DFT results

According to PBEsol, Sn2SSeTe2 in C2 has a unit-cell edge length a of 12.84 Å, a b lattice parameter of 6.249 Å, a theoretical density of 5.362 g/cm3, an average nearest-neighbor distance of 2.599 Å and a β (conventional cell) of 109.5 degrees.